DFT results

DFT (r2SCAN) run on HfPdSi (Pnma) finished: mean absorption of a small sphere in water from 400 to 700 nm = 13.1 μm² per μm³
DFT (r2SCAN) run on costibite CoSbS (Pmn2₁) finished: mean absorption of a small sphere in water from 400 to 700 nm = 8.3 μm² per μm³
DFT (r2SCAN) run on HgCd2 (I4/mmm), wavelength: 886, thickness: 10 finished: mean absorption of a small sphere in water from 400 to 700 nm = 7.3 μm² per μm³, mean absorption of a small sphere in water from 700 to 1350 nm = 2.6 μm² per μm³, mean ε2 of the transitions between bands from 800 to 2500 nm = 34.8
DFT (PBEsol) run on orthorhombic Ba₂YCu₃O₇, wavelength: 633, thickness: 10 finished: mean absorption of a small sphere in water from 400 to 700 nm = 24.5 μm² per μm³, mean absorption of a small sphere in water from 700 to 1350 nm = 18.9 μm² per μm³, mean ε2 of the transitions between bands from 800 to 2500 nm = 6.3
r2SCAN+rVV10 run on BaPtBi (P2₁3) finished: mean absorption of a small sphere in water from 400 to 700 nm = 18.8 μm² per μm³
DFT (PBEsol) run on Y2RhHg (Fm-3m), wavelength: 633, thickness: 10 finished: mean absorption of a small sphere in water from 400 to 700 nm = 19.2 μm² per μm³, mean absorption of a small sphere in water from 700 to 1350 nm = 11.0 μm² per μm³, mean ε2 of the transitions between bands from 800 to 2500 nm = 16.1
r2SCAN+rVV10 run on NaZnSb (P4/nmm) finished: mean absorption of a small sphere in water from 400 to 700 nm = 5.1 μm² per μm³
DFT (PBEsol) run on TiNb₈C₈ (P3̄1m), wavelength: 633, thickness: 10 finished: mean absorption of a small sphere in water from 400 to 700 nm = 15.4 μm² per μm³, mean absorption of a small sphere in water from 700 to 1350 nm = 3.9 μm² per μm³, mean ε2 of the transitions between bands from 800 to 2500 nm = 60.2
DFT (PBEsol) run on Nb₂In₇C (R3̄m), wavelength: 633, thickness: 10 finished: mean absorption of a small sphere in water from 400 to 700 nm = 7.0 μm² per μm³, mean absorption of a small sphere in water from 700 to 1350 nm = 1.7 μm² per μm³, mean ε2 of the transitions between bands from 800 to 2500 nm = 101.6
DFT (PBEsol) run on HfIrSn₄ (P4/nbm), wavelength: 633, thickness: 10 finished: mean absorption of a small sphere in water from 400 to 700 nm = 10.5 μm² per μm³, mean absorption of a small sphere in water from 700 to 1350 nm = 5.1 μm² per μm³, mean ε2 of the transitions between bands from 800 to 2500 nm = 42.3
DFT (r2SCAN) run on NbAs (I4₁md) finished: mean absorption of a small sphere in water from 400 to 700 nm = 10.7 μm² per μm³
DFT (r2SCAN) run on NbAs₂ (C2/m) finished: mean absorption of a small sphere in water from 400 to 700 nm = 6.8 μm² per μm³
DFT (PBEsol) run on Ba₂Ru₂Ge (Immm), wavelength: 633, thickness: 10 finished: mean absorption of a small sphere in water from 400 to 700 nm = 15.2 μm² per μm³, mean absorption of a small sphere in water from 700 to 1350 nm = 4.3 μm² per μm³, mean ε2 of the transitions between bands from 800 to 2500 nm = 35.1
DFT (PBEsol) run on Sc5Mo4Ru6 (I4/mmm), wavelength: 633, thickness: 10 finished: mean absorption of a small sphere in water from 400 to 700 nm = 11.5 μm² per μm³, mean absorption of a small sphere in water from 700 to 1350 nm = 4.2 μm² per μm³, mean ε2 of the transitions between bands from 800 to 2500 nm = 47.9